First-principles data

hybrid DFT (HSE06) gives Li3GaTe4 (space group I-42m) a density of states within about 0.2 eV of the Fermi level of 0.329 states/eV per atom.